DFT results

Compound, Functional, Threshold voltage [V], Log10 of the gate leakage [A/cm²], Channel charge [10¹²/cm²], Effective work function [eV], Work of separation [J/m²]
TiN/HfO2 (1.4 nm)/SiO2 (1 nm) gate stack with 2 N in the oxygen plane and 2 B in the second plane, LDA, -0.0320, -2.57, 9.74, 4.18, 6.39